formula  system  theory  shortest Gd–P separation, defect charge +1 [Å]  magnitude of the Gd displacement from its lattice site for defect charge +1 [Å]  shortest Gd–P separation, defect charge 0 [Å]  magnitude of the Gd displacement from its lattice site for defect charge 0 [Å]
c-BP  boron-site gadolinium  r2SCAN meta-GGA  2.44  0.81  2.48  0.81